Simulation summary

crystal & case & functional & remark & result \\
\hline
the reaction TaH* → Ta* + H* on Si-terminated TaSi2(10-12) & - & harmonic transition-state theory on r²SCAN+rVV10//rev-vdW-DF2 & the same calculation in rev-vdW-DF2 missed its lab check on barriers; the surface itself rearranges & log10 of the forward rate constant in s⁻¹ at 200 °C 7.4; log10 of the forward rate constant in s⁻¹ at 300 °C 8.4; log10 of the forward rate constant in s⁻¹ at 400 °C 9.1 \\
bond-breaking step MoOCl4* → MoOCl3* + Cl* on oxygen-precovered molybdenum (110), 10.7 O nm⁻² & 1.12 nm² cell & harmonic transition-state theory on RPBE//rev-vdW-DF2 & the layer rearranges into a higher form than its reference, and a lower one may exist; a pose with a barely broken bond is lower; an adsorbed state may be short-lived; it may split as it lands; the layer has a lower arrangement that the search missed; the barrier may be far too high, as the path may not begin at the reactant's lowest pose; a lower path, on which other bonds change too, may exist; may be too fast, as any rise to the separated fragments isn't counted & log10 of the forward rate constant in s⁻¹ at 200 °C 7.3; log10 of the forward rate constant in s⁻¹ at 300 °C 8.2; log10 of the forward rate constant in s⁻¹ at 400 °C 8.8 \\
NBN(a) → BN(a) + N(a) on the Ir(111) facet & - & harmonic transition-state theory on r²SCAN+rVV10//rev-vdW-DF2 & the same calculation in rev-vdW-DF2 missed its lab check on barriers & log10 of the forward rate constant in s⁻¹ at 200 °C 2.9; log10 of the forward rate constant in s⁻¹ at 300 °C 4.6; log10 of the forward rate constant in s⁻¹ at 400 °C 5.8; log10(k_rev/s⁻¹) at 300 °C, per site at unit coverages -0.8 \\
CH2N* → HCN* + H* step on the Al-terminated γ-TiAl(110) slab & - & harmonic transition-state theory on optB88-vdW//rev-vdW-DF2 & the same calculation in rev-vdW-DF2 missed its lab check on barriers & log10 of the forward rate constant in s⁻¹ at 200 °C 7.2; log10 of the forward rate constant in s⁻¹ at 300 °C 8.2; log10 of the forward rate constant in s⁻¹ at 400 °C 9.0; log10(k_rev/s⁻¹) at 300 °C, per site at unit coverages 5.9 \\
CH2C(O)CHC(CH2)O(a) → CH2C(O)CHC(CH)O(a) + H(a) on the Ru(0001) facet & - & harmonic transition-state theory on rev-vdW-DF2 & this method missed its lab check on barriers & log10 of the forward rate constant in s⁻¹ at 200 °C 4.6; log10 of the forward rate constant in s⁻¹ at 300 °C 6.2; log10 of the forward rate constant in s⁻¹ at 400 °C 7.2; log10(k_rev/s⁻¹) at 300 °C, per site at unit coverages 8.4 \\
CH3CH2OH(a) → CH2CH2OH(a) + H(a) on the Rh(111) facet & - & harmonic transition-state theory on rev-vdW-DF2 & this method missed its lab check on barriers & log10 of the forward rate constant in s⁻¹ at 200 °C 6.5; log10 of the forward rate constant in s⁻¹ at 300 °C 7.5; log10 of the forward rate constant in s⁻¹ at 400 °C 8.1; log10(k_rev/s⁻¹) at 300 °C, per site at unit coverages 7.3; base-10 logarithm of the reactive sticking coefficient at 300 °C -2.6 \\
reaction Cu(Me-amd)* + O* → Cu(CH3NC(CH3)NCH2)* + OH* on Cu(111) & Me-amd: N,N'-dimethylacetamidinate & harmonic transition-state theory on r²SCAN+rVV10//rev-vdW-DF2 & the same calculation in rev-vdW-DF2 missed its lab check on barriers & log10(k_f/s⁻¹) at 200 °C, per site at unit coverages 4.2; log10(k_f/s⁻¹) at 300 °C, per site at unit coverages 5.7; log10(k_f/s⁻¹) at 400 °C, per site at unit coverages 6.8; log10(k_rev/s⁻¹) at 300 °C, per site at unit coverages 4.0 \\
the reaction Al(Me-amd)* → Al* + Me-amd* on Al-terminated θ-CuAl2(001) precovered with 10.9 Al per nm² & 1.46 nm² cell, Me-amd: N,N'-dimethylacetamidinate & harmonic transition-state theory on r²SCAN+rVV10//rev-vdW-DF2 & the same calculation in rev-vdW-DF2 missed its lab check on clean surfaces' barriers; the surface itself rearranges; the saddle has no imaginary mode on a rigid slab & log10 of the forward rate constant in s⁻¹ at 200 °C 6.7; log10 of the forward rate constant in s⁻¹ at 300 °C 7.8; log10 of the forward rate constant in s⁻¹ at 400 °C 8.6 \\